Relaxed structures from a DFT study of the reaction Y-O-H* + InMe3 → Y-O-InMe2* + CH4 (next cycle's ligand exchange; following O-H* + YCp3 → O-Y(C5H5)2* + CpH and then O-Y(C5H5)2* + H2O → O-Y(C5H5)(OH)* + CpH and then O-Y(C5H5)(OH)* + H2O → O-Y(OH)2* + CpH; the grafted Y is bonded to three O and one OH of the surface) on α-cristobalite SiO2(101) with 4.9 single silanols per nm²

They can include metastable forms, forms that only their symmetry keeps from distorting, and reference structures, such as a clean host or a free molecule. Many lattices were held, and may come from another functional. Learned potentials proposed many of the starting structures, and made any amorphous part.

A slab (2 C, 22 H, 1 In, 66 O, 32 Si and 1 Y atoms), relaxed in r2SCAN+rVV10 with the first 40 atoms held:
124
Lattice="12.8567 0 0 -2.0524 12.6918 0 0 0 27.5" pbc="T T F"
H 7.08 2.814 6
H 3.353 5.987 6
H -0.375 9.16 6
H 8.755 12.333 6
H 1.73 0.184 6.474
H 10.859 3.357 6.474
H 7.132 6.53 6.474
H 3.405 9.703 6.474
O 5.86 1.102 7.332
O 2.133 4.275 7.332
O 11.262 7.448 7.332
O 7.535 10.621 7.332
Si 6.589 2.542 7.355
Si 2.862 5.715 7.355
Si -0.866 8.888 7.355
Si 8.264 12.061 7.355
Si 2.254 0.294 7.843
O 9.266 0.518 7.774
Si 11.383 3.467 7.843
O 5.539 3.691 7.774
Si 7.656 6.64 7.843
O 1.812 6.864 7.774
Si 3.929 9.813 7.843
O 10.942 10.037 7.774
O 0 2.816 7.898
O 9.129 5.989 7.898
O 5.402 9.162 7.898
O 1.675 12.335 7.898
Si 5.232 0.017 8.345
O 2.383 1.84 8.29
Si 1.505 3.19 8.345
O 11.512 5.013 8.29
Si 10.634 6.363 8.345
O 7.785 8.186 8.29
Si 6.907 9.536 8.345
O 4.058 11.358 8.29
O 7.806 2.577 8.414
O 4.078 5.75 8.414
O 0.351 8.923 8.414
O 9.48 12.096 8.414
Si 9.104 1.721 8.845
Si 5.376 4.892 8.848
O 10.41 2.673 8.87
O 6.683 5.845 8.866
Si 1.651 8.064 8.857
O 2.956 9.018 8.865
Si 10.779 11.24 8.855
O -0.775 12.194 8.868
O 5.27 0.655 9.825
O 1.546 3.807 9.831
O 10.672 6.98 9.836
O 6.918 10.184 9.827
O 8.895 1.149 10.342
O 5.163 4.305 10.332
O 1.463 7.479 10.35
O 10.56 10.693 10.361
O 1.781 11.675 11.243
Si 4.598 0.407 11.272
O 0.125 2.178 11.336
Si 0.942 3.587 11.303
O 9.273 5.322 11.325
Si 10.05 6.741 11.299
O 5.564 8.472 11.268
Si 6.302 9.908 11.291
O 3.609 1.63 11.614
O -0.085 4.795 11.614
O 9.024 7.939 11.634
O 5.253 11.077 11.686
Si 5.695 4.486 11.847
Si 9.43 1.328 11.854
Si 1.992 7.693 11.871
Si -1.745 10.84 11.879
O 10.9 0.683 12.015
O 7.17 3.824 11.987
O -0.28 10.205 12.014
O 3.463 7.051 12.055
O 5.862 6.048 12.235
O 2.106 9.253 12.245
O 9.558 2.879 12.295
O -1.641 12.398 12.342
O 5.787 0.411 12.388
Si 12.423 1.076 12.37
O 2.097 3.601 12.419
Si 8.68 4.238 12.362
O 11.217 6.761 12.419
Si 5.001 7.412 12.367
O 7.495 9.956 12.384
Si 1.252 10.629 12.389
O 8.409 0.542 12.831
Si 3.412 2.718 12.828
O 4.688 3.732 12.842
Si -0.299 5.913 12.766
Si 8.797 9.078 12.764
Si 5.065 12.273 12.754
O 0.968 6.903 12.852
O 10.08 10.058 12.86
O 1.42 11.271 13.829
O 12.557 1.653 13.912
O 8.815 4.915 13.851
O 5.134 8.047 13.856
H -0.274 2.613 14.034
O 3.219 2 14.219
O -0.533 5.139 14.188
H 6.027 8.202 14.188
O 8.456 8.373 14.195
H 8.745 7.459 14.301
O 4.905 11.69 14.288
H 4.148 11.101 14.429
H 8.393 4.39 14.549
H 11.421 5.195 14.52
H 6.798 2.496 14.574
H 0.491 0.794 15.147
Y 3.319 0.16 15.236
H 8.486 2.324 15.158
C 7.431 2.322 15.448
O 1.006 0.272 15.818
H 7.241 3.1 16.192
In 6.94 0.385 16.319
H -1.676 12.385 16.257
O 4.941 0.068 16.4
H 6.903 11.349 16.95
C 6.03 11.693 17.509
H 5.4 10.835 17.745
H 6.369 12.149 18.441

A slab (2 C, 22 H, 1 In, 66 O, 32 Si and 1 Y atoms), relaxed in r2SCAN+rVV10 with the first 40 atoms held:
124
Lattice="12.8567 0 0 -2.0524 12.6918 0 0 0 27.5" pbc="T T F"
H 7.08 2.814 6
H 3.353 5.987 6
H -0.375 9.16 6
H 8.755 12.333 6
H 1.73 0.184 6.474
H 10.859 3.357 6.474
H 7.132 6.53 6.474
H 3.405 9.703 6.474
O 5.86 1.102 7.332
O 2.133 4.275 7.332
O 11.262 7.448 7.332
O 7.535 10.621 7.332
Si 6.589 2.542 7.355
Si 2.862 5.715 7.355
Si -0.866 8.888 7.355
Si 8.264 12.061 7.355
Si 2.254 0.294 7.843
O 9.266 0.518 7.774
Si 11.383 3.467 7.843
O 5.539 3.691 7.774
Si 7.656 6.64 7.843
O 1.812 6.864 7.774
Si 3.929 9.813 7.843
O 10.942 10.037 7.774
O 0 2.816 7.898
O 9.129 5.989 7.898
O 5.402 9.162 7.898
O 1.675 12.335 7.898
Si 5.232 0.017 8.345
O 2.383 1.84 8.29
Si 1.505 3.19 8.345
O 11.512 5.013 8.29
Si 10.634 6.363 8.345
O 7.785 8.186 8.29
Si 6.907 9.536 8.345
O 4.058 11.358 8.29
O 7.806 2.577 8.414
O 4.078 5.75 8.414
O 0.351 8.923 8.414
O 9.48 12.096 8.414
Si 9.103 1.72 8.844
Si 5.376 4.891 8.847
O 10.409 2.672 8.87
O 6.681 5.847 8.867
Si 1.65 8.064 8.853
O 2.957 9.016 8.867
Si 10.781 11.24 8.852
O -0.775 12.197 8.867
O 5.283 0.672 9.816
O 1.557 3.816 9.828
O 10.638 6.983 9.838
O 6.918 10.175 9.83
O 8.895 1.127 10.334
O 5.168 4.296 10.33
O 1.451 7.476 10.345
O 10.586 10.688 10.359
O 1.868 11.646 11.229
Si 4.641 0.4 11.27
O 0.149 2.184 11.327
Si 0.969 3.589 11.306
Si 10.064 6.764 11.33
O 5.621 8.471 11.334
Si 6.35 9.913 11.315
O 9.299 5.34 11.388
O 3.619 1.588 11.634
O -0.055 4.791 11.637
O 9.052 7.963 11.705
O 5.285 11.07 11.707
Si 9.465 1.308 11.833
Si 5.727 4.45 11.838
Si 2.017 7.669 11.851
Si -1.683 10.85 11.861
O 10.937 0.657 11.962
O 7.206 3.801 11.953
O 3.489 7.006 11.985
O -0.215 10.215 11.982
O 5.874 6.01 12.248
O 2.159 9.222 12.244
Si 12.45 1.067 12.342
O 9.602 2.86 12.255
O -1.576 12.413 12.308
O 5.84 0.432 12.372
O 2.137 3.594 12.409
Si 8.71 4.211 12.377
O 11.284 6.804 12.39
Si 5.017 7.373 12.351
O 7.56 9.991 12.378
Si 1.319 10.611 12.372
O 8.462 0.526 12.837
Si 3.436 2.696 12.831
O 4.73 3.689 12.84
Si -0.272 5.923 12.773
Si 8.864 9.135 12.816
Si 5.103 12.278 12.761
O 1.024 6.883 12.864
O 10.166 10.091 12.871
O 5.189 8.025 13.84
O 1.498 11.253 13.811
O 12.553 1.618 13.895
O 8.82 4.8 13.891
H -0.344 2.572 14.045
O 3.231 1.999 14.233
O -0.538 5.169 14.197
O 8.672 8.554 14.316
O 4.897 11.707 14.295
H 4.079 11.2 14.419
H 7.815 8.156 14.501
H 8.432 4.229 14.57
H 11.439 5.317 14.562
H 4.727 7.597 14.566
H 6.802 2.484 14.673
H 0.48 0.675 15.083
H 8.514 2.191 15.123
Y 3.328 0.139 15.215
C 7.488 2.256 15.494
O 0.984 0.084 15.703
H -1.639 12.017 15.864
H 7.414 3.033 16.26
O 4.942 0.032 16.39
In 6.947 0.333 16.359
H 6.793 11.175 17.006
C 5.971 11.611 17.577
H 5.286 10.817 17.879
H 6.38 12.081 18.473

A slab (2 C, 22 H, 1 In, 66 O, 32 Si and 1 Y atoms), relaxed in r2SCAN+rVV10 with the first 40 atoms held:
124
Lattice="12.8567 0 0 -2.0524 12.6918 0 0 0 27.5" pbc="T T F"
H 7.08 2.814 6
H 3.353 5.987 6
H -0.375 9.16 6
H 8.755 12.333 6
H 1.73 0.184 6.474
H 10.859 3.357 6.474
H 7.132 6.53 6.474
H 3.405 9.703 6.474
O 5.86 1.102 7.332
O 2.133 4.275 7.332
O 11.262 7.448 7.332
O 7.535 10.621 7.332
Si 6.589 2.542 7.355
Si 2.862 5.715 7.355
Si -0.866 8.888 7.355
Si 8.264 12.061 7.355
Si 2.254 0.294 7.843
O 9.266 0.518 7.774
Si 11.383 3.467 7.843
O 5.539 3.691 7.774
Si 7.656 6.64 7.843
O 1.812 6.864 7.774
Si 3.929 9.813 7.843
O 10.942 10.037 7.774
O 0 2.816 7.898
O 9.129 5.989 7.898
O 5.402 9.162 7.898
O 1.675 12.335 7.898
Si 5.232 0.017 8.345
O 2.383 1.84 8.29
Si 1.505 3.19 8.345
O 11.512 5.013 8.29
Si 10.634 6.363 8.345
O 7.785 8.186 8.29
Si 6.907 9.536 8.345
O 4.058 11.358 8.29
O 7.806 2.577 8.414
O 4.078 5.75 8.414
O 0.351 8.923 8.414
O 9.48 12.096 8.414
Si 9.104 1.722 8.848
O 10.411 2.672 8.868
Si 5.378 4.894 8.852
O 6.681 5.851 8.865
Si 1.648 8.064 8.854
O 2.958 9.013 8.867
Si 10.776 11.239 8.853
O -0.774 12.19 8.868
O 5.272 0.632 9.838
O 1.548 3.796 9.836
O 10.672 7.001 9.825
O 6.941 10.165 9.831
O 8.893 1.161 10.348
O 1.432 7.481 10.346
O 5.191 4.34 10.355
O 10.525 10.693 10.353
O 9.232 5.324 11.246
Si 4.603 0.386 11.29
O 0.12 2.15 11.325
Si 0.935 3.561 11.304
Si 10.028 6.736 11.272
O 5.523 8.493 11.283
Si 6.305 9.91 11.282
O 1.788 11.653 11.261
O 3.621 1.617 11.624
O -0.099 4.767 11.607
O 9.005 7.935 11.623
O 5.271 11.1 11.628
Si 9.415 1.348 11.866
Si 5.686 4.512 11.886
Si 1.937 7.68 11.872
O -0.299 10.178 11.939
Si 11.094 10.823 11.863
O 10.88 0.689 12.032
O 3.413 7.027 12.039
O 7.17 3.896 12.074
O 9.553 2.9 12.299
O 5.808 6.079 12.315
O 2.073 9.231 12.274
O -1.664 12.376 12.34
O 5.78 0.381 12.423
Si 12.412 1.062 12.372
O 2.083 3.569 12.427
Si 8.708 4.276 12.37
O 11.19 6.731 12.393
Si 4.936 7.435 12.352
O 7.473 9.928 12.401
Si 1.21 10.613 12.389
Si 5.072 12.25 12.745
O 8.38 0.565 12.83
Si 3.409 2.7 12.841
O 4.661 3.744 12.847
Si -0.34 5.876 12.762
Si 8.793 9.062 12.767
O 0.929 6.873 12.854
O 10.081 10.029 12.853
O 5.106 8.194 13.806
O 1.283 11.248 13.832
O 12.566 1.642 13.909
O 8.996 4.899 13.852
H -0.309 2.602 14.038
H 8.703 5.803 14.028
O 3.237 1.986 14.235
O -0.591 5.107 14.179
O 8.542 8.319 14.199
H 4.777 10.561 14.185
O 4.944 11.515 14.213
H 11.336 5.081 14.443
H 7.639 8.401 14.526
H 4.673 7.774 14.557
H 0.474 0.803 15.168
Y 3.285 0.127 15.251
H 7.216 2.103 15.312
H 8.81 1.374 15.599
O 0.991 0.295 15.846
C 7.825 1.554 16.034
H -1.689 12.433 16.318
In 4.779 12.388 16.502
O 2.764 12.603 16.51
H 7.94 2.174 16.926
H 6.301 10.125 16.873
H 4.567 9.733 17.017
C 5.345 10.453 17.286
H 5.428 10.465 18.374

A slab (2 C, 22 H, 1 In, 66 O, 32 Si and 1 Y atoms), relaxed in r2SCAN+rVV10 with the first 40 atoms held:
124
Lattice="12.8567 0 0 -2.0524 12.6918 0 0 0 27.5" pbc="T T F"
H 7.08 2.814 6
H 3.353 5.987 6
H -0.375 9.16 6
H 8.755 12.333 6
H 1.73 0.184 6.474
H 10.859 3.357 6.474
H 7.132 6.53 6.474
H 3.405 9.703 6.474
O 5.86 1.102 7.332
O 2.133 4.275 7.332
O 11.262 7.448 7.332
O 7.535 10.621 7.332
Si 6.589 2.542 7.355
Si 2.862 5.715 7.355
Si -0.866 8.888 7.355
Si 8.264 12.061 7.355
Si 2.254 0.294 7.843
O 9.266 0.518 7.774
Si 11.383 3.467 7.843
O 5.539 3.691 7.774
Si 7.656 6.64 7.843
O 1.812 6.864 7.774
Si 3.929 9.813 7.843
O 10.942 10.037 7.774
O 0 2.816 7.898
O 9.129 5.989 7.898
O 5.402 9.162 7.898
O 1.675 12.335 7.898
Si 5.232 0.017 8.345
O 2.383 1.84 8.29
Si 1.505 3.19 8.345
O 11.512 5.013 8.29
Si 10.634 6.363 8.345
O 7.785 8.186 8.29
Si 6.907 9.536 8.345
O 4.058 11.358 8.29
O 7.806 2.577 8.414
O 4.078 5.75 8.414
O 0.351 8.923 8.414
O 9.48 12.096 8.414
Si 9.103 1.722 8.84
O 10.41 2.67 8.87
Si 5.383 4.898 8.851
O 6.682 5.855 8.862
Si 1.649 8.064 8.855
O 2.954 9.019 8.865
Si 10.777 11.238 8.86
O -0.775 12.192 8.865
O 10.648 7.01 9.823
O 6.966 10.198 9.807
O 5.27 0.586 9.87
O 1.517 3.769 9.854
O 8.846 1.142 10.323
O 1.446 7.472 10.342
O 5.224 4.351 10.357
O 10.553 10.688 10.363
O 5.415 8.54 11.141
O 9.215 5.322 11.235
Si 6.23 9.933 11.203
Si 4.512 0.4 11.285
O 0.037 2.157 11.346
Si 0.87 3.551 11.318
Si 9.98 6.752 11.263
O 1.596 11.733 11.28
O 5.193 11.151 11.469
O 3.654 1.719 11.598
O -0.133 4.79 11.61
O 8.936 7.941 11.602
Si 9.329 1.342 11.847
Si 5.669 4.611 11.894
Si 1.903 7.729 11.878
Si 11.011 10.861 11.912
O 10.772 0.655 12.047
O 3.383 7.123 12.126
O -0.394 10.218 12.138
O 7.129 3.981 12.187
O 5.804 6.188 12.249
O 2.007 9.296 12.211
O 9.477 2.892 12.259
Si 4.921 7.533 12.322
Si 12.292 1.095 12.408
Si 8.692 4.302 12.389
O 11.139 6.772 12.39
O 7.348 9.936 12.371
Si 1.142 10.656 12.449
O -1.762 12.419 12.351
O 5.619 0.273 12.533
O 2.006 3.554 12.462
Si -0.386 5.919 12.744
Si 8.673 9.072 12.734
Si 5.002 12.194 12.676
O 8.232 0.589 12.782
Si 3.397 2.784 12.831
O 4.581 3.901 12.827
O 0.869 6.933 12.838
O 9.93 10.076 12.839
O 5.146 8.323 13.746
O 8.976 4.973 13.847
O 12.35 1.821 13.867
O 1.409 11.263 13.885
H 4.886 10.358 13.997
H 9.905 4.977 14.129
H 6.041 8.248 14.117
O 4.957 11.33 14.078
O 3.377 2.028 14.217
O -0.745 5.196 14.164
O 8.285 8.36 14.15
H -0.312 4.35 14.337
H 8.665 7.492 14.33
H 11.761 1.467 14.545
Y 4.301 0.25 14.896
H 10.028 0.025 14.959
H 9.186 1.566 15.298
C 9.486 0.603 15.715
O 5.948 0.403 16.147
In 5.683 12.13 16.261
H 10.13 0.756 16.584
H 4.724 9.629 16.744
H 6.463 9.632 17.117
O 3.632 0.444 17.177
H 4.635 0.538 17.225
C 5.533 10.196 17.211
H 3.233 1.248 17.522
H 5.3 10.305 18.273

A slab (2 C, 22 H, 1 In, 66 O, 32 Si and 1 Y atoms), relaxed in r2SCAN+rVV10 with the first 40 atoms held:
124
Lattice="12.8567 0 0 -2.0524 12.6918 0 0 0 27.5" pbc="T T F"
H 7.08 2.814 6
H 3.353 5.987 6
H -0.375 9.16 6
H 8.755 12.333 6
H 1.73 0.184 6.474
H 10.859 3.357 6.474
H 7.132 6.53 6.474
H 3.405 9.703 6.474
O 5.86 1.102 7.332
O 2.133 4.275 7.332
O 11.262 7.448 7.332
O 7.535 10.621 7.332
Si 6.589 2.542 7.355
Si 2.862 5.715 7.355
Si -0.866 8.888 7.355
Si 8.264 12.061 7.355
Si 2.254 0.294 7.843
O 9.266 0.518 7.774
Si 11.383 3.467 7.843
O 5.539 3.691 7.774
Si 7.656 6.64 7.843
O 1.812 6.864 7.774
Si 3.929 9.813 7.843
O 10.942 10.037 7.774
O 0 2.816 7.898
O 9.129 5.989 7.898
O 5.402 9.162 7.898
O 1.675 12.335 7.898
Si 5.232 0.017 8.345
O 2.383 1.84 8.29
Si 1.505 3.19 8.345
O 11.512 5.013 8.29
Si 10.634 6.363 8.345
O 7.785 8.186 8.29
Si 6.907 9.536 8.345
O 4.058 11.358 8.29
O 7.806 2.577 8.414
O 4.078 5.75 8.414
O 0.351 8.923 8.414
O 9.48 12.096 8.414
Si 5.379 4.898 8.829
Si 9.107 1.723 8.854
O 10.411 2.673 8.867
O 6.682 5.851 8.864
Si 1.652 8.061 8.851
O 2.951 9.023 8.863
Si 10.776 11.237 8.855
O -0.774 12.19 8.868
O 5.271 0.624 9.846
O 10.696 6.989 9.829
O 6.89 10.206 9.825
O 1.535 3.771 9.855
O 5.167 4.283 10.293
O 1.487 7.412 10.317
O 10.526 10.675 10.348
O 8.919 1.181 10.369
Si 4.531 0.415 11.261
Si 0.915 3.54 11.326
O 9.287 5.308 11.261
Si 10.063 6.728 11.285
O 5.464 8.56 11.26
Si 6.276 9.951 11.295
O 1.672 11.718 11.277
O 0.101 2.133 11.35
O 3.614 1.692 11.6
O -0.105 4.756 11.643
O 9.018 7.917 11.602
O 5.272 11.15 11.741
Si 5.716 4.553 11.782
Si 2.002 7.68 11.832
Si 9.419 1.385 11.896
Si 11.076 10.798 11.868
O 7.158 3.841 11.961
O -0.321 10.142 11.968
O 10.866 0.714 12.124
O 5.919 6.123 12.089
O 3.466 7.039 12.087
O 2.118 9.257 12.093
O 9.539 2.932 12.346
Si 5.006 7.437 12.342
O -1.674 12.351 12.331
Si 12.423 1.05 12.431
Si 8.661 4.295 12.352
O 11.218 6.734 12.417
O 7.474 9.93 12.382
Si 1.203 10.57 12.37
O 5.658 0.39 12.467
O 2.055 3.556 12.472
Si 8.771 9.032 12.748
O 8.326 0.643 12.848
Si 3.457 2.801 12.801
O 4.643 3.907 12.776
Si -0.286 5.906 12.766
O 0.953 6.94 12.82
Si 5.017 12.336 12.795
O 10.051 10.014 12.853
O 8.714 5.078 13.781
O 5.222 7.983 13.854
O 1.357 11.079 13.852
O -0.171 1.589 13.95
H -0.31 2.526 14.138
H 6.14 8.072 14.149
O 3.541 2.104 14.228
O -0.429 5.104 14.176
H 8.703 7.367 14.225
O 8.407 8.286 14.151
O 4.62 11.86 14.322
H 8.124 4.733 14.473
Y 4.314 0.144 14.846
H 6.712 3.284 14.797
H -0.232 11.888 14.852
H -0.388 5.597 14.999
H 5.296 11.642 14.97
H 1.353 0.652 15.092
H 6.103 4.942 15.136
O -0.093 12.661 15.424
C 6.325 3.961 15.565
In 4.506 3.004 16.287
H 2.135 4.298 16.325
H 7.046 4.051 16.381
O 4.963 1.012 16.529
C 2.635 3.698 17.089
H 2.018 2.829 17.326
H 2.764 4.303 17.987
